Computed values

| Formula | Symmetry | Case | observed | Method | Remark | Result |
|---|---|---|---|---|---|---|
| FeCo5Pt6 | P4/mmm, tetragonal | - | - | MACE-MPA-0 (machine-learned potential) | - | bulk modulus 232 GPa |
| TaNb5Ir2 | P-4m2, tetragonal | neutral niobium on the iridium site (Nb_{Ir}), 32-atom host supercell | - | r2SCAN | - | density of states within about 0.4 eV of the Fermi level 0.664 states/eV per atom |
| (110) Ba2AuSb surface | Fm-3m, cubic | 11.5 Å slab | - | r²SCAN+D3(BJ) | - | surface energy 0.62 J/m² |
| ScAgSe2 | P-3m1, trigonal | - | - | HSE06 | - | theoretical band gap 1.58 eV |
| IrNi2Zn4 | I4/mmm, tetragonal | - | - | r2SCAN | - | density of states within about 0.4 eV of the Fermi level 0.352 states/eV per atom |
| GeBi2S2Te2 | R3m, rhombohedral | - | - | rVV10 | - | volume 29.5 Å³ per atom |
| Fe5Co6Si | Immm, orthorhombic | - | - | HSE06 | - | density of states within about 0.4 eV of the Fermi level 0.126 states/eV per atom; spin polarisation near the Fermi level 63.45 %; largest spin moment on one atom 3.334 μB |
| Cu2MoCl6 | R-3, rhombohedral | - | - | MS-B86bl | - | density of states within about 0.2 eV of the Fermi level 0.480 states/eV per atom; spin polarisation near the Fermi level 99.88 %; largest spin moment on one atom 1.999 μB |
| RbTaSBr4 | C2, monoclinic | neutral interstitial oxygen atom (O_{i}), 28-atom cell, μi = μi(pure element) | - | optB88-vdW | doubtful: it includes the strain energy of another functional's geometry | formation energy -1.26 eV |
| Pb2CdTe3 | Immm, orthorhombic | neutral tellurium on the lead site (Te_{Pb}), 30-atom cell, μi = μi(pure element) | - | HSE06 | doubtful: it includes the strain energy of another functional's geometry | formation energy 2.16 eV |
| hcp Al | P63/mmc | (10-11) surface, 6.5 Å film | bulk Al (phase not stated): band gap 0 eV (a metal, no gap) | HSEsol | - | theoretical band gap 0.00 eV |
| Ca3Mg2Al | - | (110) surface slab, thickness ≈ 11 Å, Sr substituted for the outermost Ca | - | PBEsol | - | mean distance to the nearest neighbour 3.290 Å; height between the outermost atoms 9.298 Å; distance from a replaced site to the nearest atom of the rest of the film 3.357 Å |
| Cs4CdFeF8 | Cmmm | - | - | HSE06 | - | mean distance from Fe to its 6 nearest neighbours 2.114 Å |
| (110) RhSn4 surface | Ccce, orthorhombic | 5.5 Å slab | - | r2SCAN | - | mean distance to the nearest neighbour 2.732 Å; distance between the film's outermost nuclei 3.906 Å; shortest distance between two atoms 2.712 Å |
| (100) Zr2TiSi2 surface | P4/mbm, tetragonal | 3.4 Å slab | - | HISS | - | work function 3.59 eV |
| (10-11) LaGa2Si2 surface | P-3m1, trigonal | 13.0 Å slab | - | r2SCAN | - | surface energy 1.00 J/m² |
| (010) WSnS3Te surface | Imm2, orthorhombic | 8.7 Å slab | - | HSE06 | doubtful: this k-mesh is coarse for a metal | electron affinity 4.41 eV |
| InAlSe2 | Pnma, orthorhombic | - | - | LAK | doubtful: it includes the strain energy of another functional's geometry | formation energy -0.73 eV per atom |
| Ca2La2Ir8As7P | I4mm, tetragonal | - | - | PBEsol | - | density of states within about 0.4 eV of the Fermi level 0.486 states/eV per atom |
| TiPdSi | Pnma, orthorhombic | gallium-on-silicon substitution (Ga_{Si}), substitution level 1/16 | - | PBEsol | - | substitution energy 0.90 eV |
| (110) SrScCuSSe2 surface | Cmcm, orthorhombic | 7.5 Å slab | - | PBEsol | - | electron affinity 3.44 eV |
| Pb2SeTe | I4_1/amd, tetragonal | - | - | LAK | - | volume 34.5 Å³ per atom |
| Ti2N2O | Cmc21 | - | - | GW (G₀W₀@PBEsol) | - | theoretical band gap 3.52 eV |
| pyrochlore-type lanthanum zirconate | - | rhodium-on-zirconium substitution (Rh_{Zr}), substitution level 1/8 | - | r2SCAN | - | lattice constant a 10.78 Å; mean distance from the doped site to its 6 nearest neighbours 2.027 Å; change in volume per atom -1.073 % |